Simulation summary

compound; space group; system; functional; remark; result
film of F4̄3m NbFeSb(110) on I4̄2d CuInSe₂(110); -; -; r2SCAN+rVV10; -; "work of separation 2.07 J m⁻²; shortest nearest-neighbour distance across the interface 2.37 Å; interface dipole potential step ΔV -0.200 eV"
film of Fm3̄m MnS(100) on P1̄ HfZrO₄(001) [baddeleyite (001)]; -; -; r2SCAN+rVV10; -; "work of separation 1.57 J m⁻²; shortest nearest-neighbour distance across the interface 2.02 Å; interface dipole potential step ΔV -0.201 eV"
Ga0.6875In0.3125Sb/Al0.1875In0.8125Sb heterojunction on Ga0.6875In0.3125Sb(001); -; -; HSE06 + SOC; -; "band offset CBM(In₀.₈₁₂₅Al₀.₁₈₇₅Sb) − CBM(In₀.₃₁₂₅Ga₀.₆₈₇₅Sb) 0.246 eV; band offset VBM(In₀.₃₁₂₅Ga₀.₆₈₇₅Sb) − VBM(In₀.₈₁₂₅Al₀.₁₈₇₅Sb) -0.0388 eV; theoretical bandgap of Ga0.6875In0.3125Sb 0.282 eV; theoretical bandgap of Al0.1875In0.8125Sb 0.489 eV"
MoTe2 on WSeTe; -; -; r2SCAN+rVV10 with HSE06 band edges; this method failed a lab check: barrier for holes; band offset VBM(WSeTe) − VBM(MoTe₂) 0.371 eV
P6/mmm YbSi₂(112̄0)/Fm3̄m SrF₂(111) stack; -; -; r2SCAN+rVV10 with HSE06 band edges; this method failed a lab check: a barrier's change between two metals on one substrate; "E_c − E_F at the interface 3.04 eV; E_F − E_v at the interface 6.03 eV"
Fd-3m SrPd2(111) on C2/c Y2SiO5(11-1); -; -; r2SCAN+rVV10; -; "shortest nearest-neighbour distance across the interface 2.41 Å; interface dipole potential step ΔV 0.594 eV"
monoclinic Zr₆C₅; C2/m; -; DFT-r2SCAN; -; average volume per atom 14 Å³/atom
film of R3̄m RbHoO₂(101̄4) on Pn3̄m Cu₂O(110), fit 2; -; -; r2SCAN+rVV10; -; "work of separation 1.32 J m⁻²; shortest nearest-neighbour distance across the interface 1.84 Å; interface dipole potential step ΔV -2.18 eV"
film of Pnma Ni₂Ge(001) on P6₃/mmc La(0001); -; -; r2SCAN+rVV10; -; "work of separation 3.39 J m⁻²; shortest nearest-neighbour distance across the interface 2.65 Å; work function difference (Ni₂Ge minus La) 1.44 eV"
film of Fd3̄m SrPd₂(111) on P2₁/c MoO₂(101̄), fit 2; -; -; r2SCAN+rVV10; -; "work of separation 1.75 J m⁻²; shortest nearest-neighbour distance across the interface 2.10 Å; work function difference (SrPd₂ minus MoO₂) -1.95 eV"
tetragonal La₂ZnBi₄; P4̄m2; -; r2SCAN+rVV10; -; "shear elastic modulus 31 GPa; modulus of elasticity 80 GPa"
film of Cmcm TiSi₂(010) on P3̄m1 Ge₂As₂Te₅(0001), fit 2; -; -; r2SCAN+rVV10; -; "shortest nearest-neighbour distance across the interface 2.69 Å; interface dipole potential step ΔV -0.0385 eV"
monoclinic Hf₆CN₅; C2/m; -; DFT-r2SCAN; -; average volume per atom 12 Å³/atom
P-3m1 Ge2Sb2Te5(0001) on R-3m SnSb2Te4(0001); -; -; r2SCAN+rVV10 with HSE06 band edges; -; "band offset VBM(Ge₂Sb₂Te₅) − VBM(SnSb₂Te₄) 0.0340 eV; band offset CBM(Ge₂Sb₂Te₅) − CBM(SnSb₂Te₄) 0.149 eV"
P6/mmm YSi₂(101̄1)/C2/m Zn₂V₂O₇(110) stack; -; -; r2SCAN+rVV10 with HSE06 band edges; this method failed a lab check: a barrier's change between two metals on one substrate; "E_c − E_F at the interface 0.356 eV; E_F − E_v at the interface 3.10 eV"
Rh2HfSi; Cmcm; partner: MgO(001); a learned potential, on a structure that it relaxed and DFT didn't; -; "W_ad on MgO(001) (MLIP energies and relaxed geometry, no DFT relaxation) 1.09 J m⁻²; ratio of work of adhesion to work of cohesion for the interface with MgO(001) (relaxed and evaluated with a machine-learning interatomic potential, without DFT relaxation) 0.21; MLIP-predicted interfacial energy γ with MgO(001) for a geometry optimized by the MLIP rather than DFT 2.63 J m⁻²"